Simulation summary

formula  symmetry  functional  remark  enthalpy of formation [eV per atom]
Pb3SeO6  Cmcm  vdW-DF-C09  doubtful: it includes the strain energy of another functional's geometry  -0.89
MoSeTe  P-6m2  rev-vdW-DF2  -  -0.44
CSiO4  P321  MS2  doubtful: it includes the strain energy of another functional's geometry  -1.54
Nb4TiCN4  R3m  PBEsol  doubtful: it includes the strain energy of another functional's geometry  -1.26
CoFe3  P4/mmm  PET-OMat-S (machine-learned potential)  -  -0.04
Pt2GeSi  Pmc21  LDA  -  -0.61
intermetallic Mo2PtAg  Pmm2  PBE  -  0.12
KLaNb2O6 (potassium lanthanum niobium oxide)  P4/mmm  PBE  -  -2.73
ScTiCN  R3m  r²SCAN  doubtful: it includes the strain energy of another functional's geometry  -1.49
Ta2NbCN2  Pm  PBEsol  doubtful: it includes the strain energy of another functional's geometry  -1.15
LaNiIn2  Cmmm  PBEsol  -  -0.45
ScVO2Se2  P-6m2  LDA  doubtful: it includes the strain energy of another functional's geometry  -1.43
Sc3YN (scandium yttrium nitride)  Pm-3m  LDA  -  -0.83
Pb2HfTiO6  P4/mmm  LDA  doubtful: it includes the strain energy of another functional's geometry  -2.84
Cd2AsI  R3m  SevenNet-l3i5+D3(BJ) (machine-learned potential)  -  -0.29
Zr2SnPtS8 (zirconium tin platinum sulfide)  C2/c  r2SCAN+SOC  doubtful: it includes the strain energy of another functional's geometry  -1.08